Computed values

Calculations on a C vacancy near the interface of Al2O3 on 4H-SiC(0001) (4.0 Å into the 4H-SiC from interface 1, the Si face, (0001), of 4H-SiC against Al2O3, at a site bonded to 4 Si) with DFT-HSE06 (remark: one site in one model; this method missed its lab check) yield a U_eff (q = +1) of 0.07 eV, a U_eff (q = 0) of 1.21 eV and a U_eff (q = -1) of 0.02 eV.
Calculations on dissociation of adsorbed cyclo[CH(O)CHCHCHCH] into cyclo[CCHCH(O)CHCH]* and H* on Rh(100) with optB88-vdW//rev-vdW-DF2 (remark: not checked against measurements) yield a reaction energy relative to isolated adsorbed species, without coadsorbate interactions of 0.54 eV.
With rev-vdW-DF2, we obtain for solid La(C13H28N3)3 (C13H28N3 has SMILES CC(C)N=C([N-]C(C)C)N(C(C)C)C(C)C) (molecular crystal, space group P21/c, 4 formula units per primitive cell, hypothetical packing copied from the Ce analogue) a mass per unit volume of 1.196 g/cc and a lattice repeat distance along the unique axis of 19.580 Å.
With r2SCAN-D4/SMD//B3LYP-D4 with no outer waters, we obtain for the aqueous conversion of [Ge(C2O4)(H2O)] (distorted trigonal pyramidal, singlet, ligand bound by 2 carboxyl O) to [Ge(C2O4)(H2O)2] (seesaw, singlet, ligand bound by 2 carboxyl O) (balanced by liquid water; ligand, in any protonation state: oxalate) (remark: not checked against measurements) a standard ΔG at 25 °C of 4.8 kJ mol⁻¹.